crystal; space group; case; functional; N(E) within ~0.4 eV of EF [states/eV per atom]
NiAs-type PtSn; P63/mmc; In substituting for Sn, 1 in 16; LAK; 0.346
Ge6 Ir7 Sc4; Im3̄m, no. 229; Si replacing Ge (Si_Ge), site fraction 1/12; r²SCAN+SOC; 0.387